Simulation summary

rhombohedral barium metatitanate, Pb(Ti) center / r²SCAN / distance from the Pb atom to its nearest neighbour, O (charge 0): 2.11 Å / displacement of the Pb atom from the lattice site (charge 0): 0.11 Å / distance from the Pb atom to its nearest neighbour, O (charge -2): 2.29 Å / displacement of the Pb atom from the lattice site (charge -2): 0.07 Å